With HSE06+rVV10 on r²SCAN+rVV10 geometries, we obtain for one Hf atom on free-standing monolayer 1T-PtSe2 with one Se vacancy in the upper face (remark: the same calculation in r2SCAN+rVV10 missed its lab check; a lower state that displaces an atom of the sheet isn't counted) a depth of the deepest binding site below the free-atom energy (positive if bound) of 7.99 eV.

Calculations on one Bi atom on free-standing monolayer 1H-MoS2 with two S vacancies, one in each face and as close as they can be with r²SCAN+rVV10 (remark: this method missed its lab check) yield a depth of the deepest binding site below the free-atom energy (positive if bound) of 2.57 eV, an ETS − E_free atom for penetration through the sheet of 1.86 eV, a lowest-energy-site energy with respect to bulk bismuth of -0.02 eV, a ΔETS for passing through the sheet (ref. bulk Bi) of 4.40 eV, a most favorable site energy, adatom on the perfect sheet as reference of -2.24 eV and a saddle-point energy for permeation through the sheet, relative to an adatom on the pristine sheet of 2.18 eV.

Calculations on single Co atom on suspended pristine graphene, 4% biaxial tension applied with RPBE on r²SCAN+rVV10 geometries (remark: the same calculation in r2SCAN+rVV10 missed its lab check) yield a depth of the deepest binding site below the free-atom energy (positive if bound) of 0.80 eV and an ETS − E_free atom for penetration through the sheet of 4.16 eV.

Calculations on In adatom on a free-standing GaS monolayer containing a single top-layer S vacancy with rev-vdW-DF2 on r²SCAN+rVV10 geometries (remark: the same calculation in r2SCAN+rVV10 missed its lab check) yield a depth of the deepest binding site below the free-atom energy (positive if bound) of 1.77 eV, an ETS − E_free atom for penetration through the sheet of 0.77 eV, a most favorable site energy, adatom on the perfect sheet as reference of -0.85 eV and a saddle-point energy for permeation through the sheet, relative to an adatom on the pristine sheet of 1.69 eV.

With HSE06+rVV10 on r²SCAN+rVV10 geometries, we obtain for Bi adatom on a free-standing 1T-HfSe2 monolayer containing a single top-layer Se vacancy (remark: the same calculation in r2SCAN+rVV10 missed its lab check; may not be converged) a depth of the deepest binding site below the free-atom energy (positive if bound) of 3.27 eV, an ETS − E_free atom for penetration through the sheet of 0.99 eV, a most favorable site energy, adatom on the perfect sheet as reference of -2.95 eV and a saddle-point energy for permeation through the sheet, relative to an adatom on the pristine sheet of 1.31 eV.

With r²SCAN+rVV10, we obtain for one Rh atom on suspended single-layer 1H-MoS2 with a pair of neighbouring V_S in the upper face (remark: this method missed its lab check) a depth of the deepest binding site below the free-atom energy (positive if bound) of 4.89 eV, an ETS − E_free atom for penetration through the sheet of -1.63 eV, a lowest-energy-site energy with respect to bulk rhodium of 0.90 eV, a ΔETS for passing through the sheet (ref. bulk Rh) of 4.16 eV, a most favorable site energy, adatom on the perfect sheet as reference of -1.90 eV and a saddle-point energy for permeation through the sheet, relative to an adatom on the pristine sheet of 1.36 eV.

With HSE06+rVV10 on r²SCAN+rVV10 geometries, we obtain for Zr adatom on free-standing 1L 1H-MoS2 with one V_Mo point defect (remark: the same calculation in r2SCAN+rVV10 missed its lab check) a depth of the deepest binding site below the free-atom energy (positive if bound) of 15.06 eV and a most favorable site energy, adatom on the perfect sheet as reference of -11.93 eV.

Calculations on Sn adatom on free-standing 1L 1H-WS2 with a V_W + 3V_S defect complex of adjacent sites, cut from the upper face with rev-vdW-DF2 on r²SCAN+rVV10 geometries (remark: the same calculation in r2SCAN+rVV10 missed its lab check) yield a depth of the deepest binding site below the free-atom energy (positive if bound) of 3.25 eV, an ETS − E_free atom for penetration through the sheet of -2.26 eV, a most favorable site energy, adatom on the perfect sheet as reference of -2.22 eV and a saddle-point energy for permeation through the sheet, relative to an adatom on the pristine sheet of -1.23 eV.

Calculations on single Ru atom on S-deficient freestanding monolayer 1H-WS2, one S atom removed from the top surface with r²SCAN+rVV10 (remark: this method missed its lab check) yield a depth of the deepest binding site below the free-atom energy (positive if bound) of 4.87 eV, an ETS − E_free atom for penetration through the sheet of 0.18 eV, a lowest-energy-site energy with respect to bulk ruthenium of 1.80 eV, a ΔETS for passing through the sheet (ref. bulk Ru) of 6.85 eV, a most favorable site energy, adatom on the perfect sheet as reference of -2.34 eV and a saddle-point energy for permeation through the sheet, relative to an adatom on the pristine sheet of 2.71 eV.

With RPBE on r²SCAN+rVV10 geometries, we obtain for one Zr atom on free-standing graphene bearing a double vacancy with 4 rim substitutions alternating between N and O (remark: the same calculation in r2SCAN+rVV10 missed its lab check) a depth of the deepest binding site below the free-atom energy (positive if bound) of 6.70 eV, an ETS − E_free atom for penetration through the sheet of -3.52 eV, a most favorable site energy, adatom on the perfect sheet as reference of -5.31 eV and a saddle-point energy for permeation through the sheet, relative to an adatom on the pristine sheet of -2.13 eV.

Calculations on Hf/1H-TaS2 free-standing monolayer with one S2 double vacancy, both S atoms of a column removed (one Hf atom) with r²SCAN+rVV10 on rev-vdW-DF2 geometries (remark: this method missed its lab check; noisy, as this method makes the sheet falsely magnetic) yield a depth of the deepest binding site below the free-atom energy (positive if bound) of 7.17 eV, an ETS − E_free atom for penetration through the sheet of -4.96 eV, a most favorable site energy, adatom on the perfect sheet as reference of -0.15 eV and a saddle-point energy for permeation through the sheet, relative to an adatom on the pristine sheet of 2.06 eV.

Calculations on single W atom on Te-deficient freestanding monolayer 1H-MoTe2, one Te atom removed from the top surface with RPBE on r²SCAN+rVV10 geometries (remark: the same calculation in r2SCAN+rVV10 missed its lab check) yield a depth of the deepest binding site below the free-atom energy (positive if bound) of 5.37 eV, an ETS − E_free atom for penetration through the sheet of -0.81 eV, a most favorable site energy, adatom on the perfect sheet as reference of -4.31 eV and a saddle-point energy for permeation through the sheet, relative to an adatom on the pristine sheet of 0.26 eV.

Calculations on lone zinc adatom on suspended monolayer graphene with a single C vacancy whose 3 bordering atoms are all nitrogen substitutionals with RPBE on r²SCAN+rVV10 geometries (remark: the same calculation in r2SCAN+rVV10 missed its lab check) yield a depth of the deepest binding site below the free-atom energy (positive if bound) of 1.00 eV, an ETS − E_free atom for penetration through the sheet of 0.61 eV, a most favorable site energy, adatom on the perfect sheet as reference of -1.10 eV and a saddle-point energy for permeation through the sheet, relative to an adatom on the pristine sheet of 0.52 eV.

Calculations on Re on free-standing graphene with an O_4 divacancy (O substituting rim carbons) with HSE06+rVV10 on r²SCAN+rVV10 geometries (remark: the same calculation in r2SCAN+rVV10 missed its lab check; a second code binds it more weakly; a lower state that displaces an atom of the sheet isn't counted) yield a depth of the deepest binding site below the free-atom energy (positive if bound) of 2.21 eV.

With RPBE on r²SCAN+rVV10 geometries, we obtain for single Au adatom on a free-standing pristine 1T-HfSe2 monolayer (remark: the same calculation in r2SCAN+rVV10 missed its lab check; may not be converged) a depth of the deepest binding site below the free-atom energy (positive if bound) of 0.60 eV and an ETS − E_free atom for penetration through the sheet of 1.07 eV.

Calculations on free-standing monolayer h-BN with a four-atom hole (one N and its three neighbours) whose 6 rim atoms each carry one H, plus one adsorbed Al atom with RPBE on r²SCAN+rVV10 geometries (remark: the same calculation in r2SCAN+rVV10 missed its lab check) yield a depth of the deepest binding site below the free-atom energy (positive if bound) of 0.12 eV, an ETS − E_free atom for penetration through the sheet of 1.01 eV, a most favorable site energy, adatom on the perfect sheet as reference of -0.16 eV and a saddle-point energy for permeation through the sheet, relative to an adatom on the pristine sheet of 0.97 eV.